With PBEsol, we obtain for ScMn6Sn6 [P6/mmm, #191] (treated as non-magnetic) (remark: doubtful) a density of states within about 0.4 eV of the Fermi energy of 1.638 states/eV per atom.
With PBE, we obtain for Ga2B3N3As2 [Cm, #8] a cell volume per atom of 11 Å3/atom.
With LDA, we obtain for a two-dimensional crystal of MoReS4 an electron work function of 4.7 eV.
With PBEsol, we obtain for GeTaCSn [Pmm2] (at 4.5 GPa) a ρ of 8.641 g/cc, a mean nearest-neighbour distance of 2.215 Å and an average Ta-site bond length (2 nearest neighbors) of 2.047 Å.